Calculated properties

[HSE06] Zn replacing Al near the interface of an amorphous Al₂O₃ layer on amorphous InGa₃Zn₂O₈, distance to interface 2 = 0.2 Å, in a-Al₂O₃, O coordination number 4 (remark: one site in one model; involves a charge at which the stack's own anions bond to each other; this method missed its lab check): +1/-1 trap level above the valence band edge of amorphous InGa₃Zn₂O₈ = 1.47 eV, energy from the +1/-1 transition level up to the amorphous InGa₃Zn₂O₈ CBM = 1.39 eV, +1/-1 trap level above the valence band edge of amorphous Al₂O₃ = 1.10 eV, energy from the +1/-1 transition level up to the amorphous Al₂O₃ CBM = 4.33 eV
[r2SCAN] an O vacancy with added N near the interface of amorphous HfO2 on amorphous InGa3Zn2O8, 2.0 Å into the amorphous HfO2 from interface 1 (remark: one site in one model; the defect moves or rebonds away from this site; includes a wider rearrangement of the stack; the same calculation in HSE06 missed its lab check): +5/+4 trap level above the valence band edge of amorphous InGa₃Zn₂O₈ = 1.08 eV